Computed values

freestanding ZrO2 membrane with (001) faces and 6 cation layers, derived from the tetragonal P42/nmc polymorph, planes indexed in a 3.6 × 3.6 × 5.2 Å lattice, strained by +3% along both in-plane axes, bare surfaces, constrained to retain its symmetry by r2SCAN+rVV10 (remark: this method missed its lab check; keeps its phase only while its symmetry is held) → expansion (+) or contraction (−) of the 1–2 cation layer spacing relative to bulk (numbering starts at the outermost layer, both faces averaged) 1.4 %, expansion (+) or contraction (−) of the 2–3 cation layer spacing relative to bulk (numbering starts at the outermost layer, both faces averaged) 1.0 %, expansion (+) or contraction (−) of the 3–4 cation layer spacing relative to bulk (numbering starts at the outermost layer, both faces averaged) 0.7 %
a free-standing (101) film of 6 cation layers cut from polar orthorhombic (Pca21) HfO2, polar axis c, 1×2 cell, with 1 × (O²⁻ added on the positive face and O²⁻ taken off on the negative face) per 73 Å² cell by r2SCAN+rVV10 (remark: not checked against measurements) → cation interlayer relaxation Δd_1,2 vs. bulk (counted from the P+ surface) -12.2 %, cation interlayer relaxation Δd_2,3 vs. bulk (counted from the P+ surface) 4.8 %, cation interlayer relaxation Δd_3,4 vs. bulk (counted from the P+ surface) -2.4 %, cation interlayer relaxation Δd_4,5 vs. bulk (counted from the P+ surface) 1.7 %, cation interlayer relaxation Δd_5,6 vs. bulk (counted from the P+ surface) -7.0 %